First-principles data

* SbSe$_{2}$, S replacing Se (3-fold site) in a sheet, substitution level 1/48: PBEsol a 4.037 Å, b lattice parameter 15.31 Å, distance between the outermost atomic planes 3.223 Å, mean distance between the dopant and its 3 nearest neighbours 2.647 Å, change in the in-plane area per atom -0.123 %
* GaCeO3(001) surface (Pnma), 8.1-Å-thick slab: PBEsol+SOC net spin moment 0.08 μB per atom
* Sn$_{3}$S$_{4}$Se$_{2}$ (No. 146), freestanding sheet, 2L: rVV10 (remark: doubtful) E$_{vac}$ − E$_{CBM}$ 5.37 eV
* Au6Cu5In (P2/m), (001) surface, 6.6 Å film: HSE06 (remark: doubtful: it includes the strain energy of another functional's geometry) specific surface energy 1.12 J/m²
* ordered Hf$_{0.4}$Zr$_{0.6}$Se$_{2}$ (No. 12), freestanding sheet, 2L: HSE06+D3 E$_{vac}$ − E$_{CBM}$ 5.00 eV
* MgAuIn, (110)-cut slab, t ≈ 9 Å, outermost Au atoms replaced with Hg: HSE06 WF 4.10 eV
* stannite Cu$_{2}$CdGeTe$_{4}$, Bi replacing Te, substitution level 1/16: HSE06 (remark: doubtful: it includes the strain energy of another functional's geometry) ΔE$_{sub}$ 1.47 eV
* In$_{6}$P$_{4}$AsSb (No. 5): HSE06 calculated largest gap near E$_{F}$ 0.877 eV, calculated gap between the highest occupied and lowest unoccupied levels 0.877 eV
* TiPo (P63/mmc), (10-10) surface, 12.9 Å film: PBEsol WF 3.94 eV
* Sr$_{2}$Cu$_{3}$Se$_{2}$O$_{2}$ (No. 139): HISS (remark: doubtful: a missing or small moment may come from starting with too little spin, or none) electronic density of states near the Fermi level (within about 0.4 eV) 0.164 states/eV per atom
* Hf3Pd4Ge2Si2 (C2/m), Zr substituting for Hf (13-fold site), 1 in 9: SCAN+rVV10 electronic density of states near the Fermi level (within about 0.4 eV) 0.303 states/eV per atom
* Ba$_{3}$Y$_{2}$MoO$_{9}$ (No. 164), neutral Y antisite on the Ba site (site 1 of 2), 30-site supercell: r2SCAN mean outward displacement of first-shell atoms from the defect site -0.098 Å, largest host-atom relaxation distance 0.204 Å
* ordered Mg$_{3}$In$_{0.5}$Al$_{0.5}$ (No. 123), Ag replacing Mg (next to 2 Al, 2 In and 8 Mg), with 8.33% silver: r2SCAN electronic density of states near the Fermi level (within about 0.4 eV) 0.403 states/eV per atom
* kesterite-type Cu$_{2}$ZnSnS$_{4}$, Re replacing Cu (site 2 of 2), substitution level 1/8: r2SCAN+SOC ΔE$_{sub}$ 3.34 eV
* ordered Sr$_{0.5}$Ca$_{1.5}$Ge (No. 26), (110) surface plane, 8.5 Å thick film: WC calculated E$_{g}$^dir 0.376 eV
* Hf$_{5}$TiZr$_{2}$O$_{2}$ (No. 139): AM05 electronic density of states near the Fermi level (within about 0.4 eV) 0.821 states/eV per atom